ZnGeAsP (#24), temperature: 600, bands: hse06, doping: 20 by Boltzmann transport with scattering in proportion to the density of states (r2SCAN's bands fitted to HSE06's, with spin-orbit coupling) -> Seebeck coefficient with 10²⁰ electrons per cm³ at 600 K, with scattering in proportion to the density of states -103 μV/K, Seebeck coefficient with 10²⁰ holes per cm³ at 600 K, with scattering in proportion to the density of states 117 μV/K
Bi4Te3Se3 (R3m), temperature: 600, bands: hse06, doping: 20 by Boltzmann transport with scattering in proportion to the density of states (r2SCAN's bands fitted to HSE06's, with spin-orbit coupling) -> Seebeck coefficient with 10²⁰ electrons per cm³ at 600 K, with scattering in proportion to the density of states -31 μV/K, Seebeck coefficient with 10²⁰ holes per cm³ at 600 K, with scattering in proportion to the density of states 38 μV/K